DFT results

ZrNbMo2N4 (Pmm2) by HSE06 hybrid DFT -> electronic density of states near the Fermi level (within about 0.2 eV) 0.179 states/eV per atom
CuAl (P4/mmm) by HSE06 hybrid DFT -> electronic density of states near the Fermi level (within about 0.2 eV) 0.261 states/eV per atom, average vF 9.948 10⁵ m/s
gamma′-Pt3Al, biaxially strained by -1.2% in the (001) plane by r2SCAN meta-GGA -> electronic density of states near the Fermi level (within about 0.2 eV) 0.640 states/eV per atom, average vF 4.063 10⁵ m/s, total energy per atom referenced to zero strain 4.918 meV per atom, mean biaxial stress (tension positive) -4.556 GPa
BaCd3Te4 (P4/mmm), with the lattice vectors of BaCa3Te4 by DFT-LDA -> electronic density of states near the Fermi level (within about 0.2 eV) 0.509 states/eV per atom
Mg3Ru (P6_3/mmc) by HSE03 -> electronic density of states near the Fermi level (within about 0.2 eV) 0.462 states/eV per atom
Nb4SiCN2 (Pmm2) by HSE06 hybrid DFT -> electronic density of states near the Fermi level (within about 0.2 eV) 0.245 states/eV per atom
quaternary Heusler MnCoNiSn (F-43m), -0.5% biaxial strain in the (001) plane by HISS -> electronic density of states near the Fermi level (within about 0.2 eV) 0.168 states/eV per atom, spin polarisation in the vicinity of the Fermi level 35.19 %, maximum local spin moment 4.250 μ_B, total energy per atom referenced to zero strain 0.238 meV per atom, mean biaxial stress (tension positive) -0.726 GPa
TiNb (I4/mmm) by r2SCAN meta-GGA -> electronic density of states near the Fermi level (within about 0.2 eV) 1.687 states/eV per atom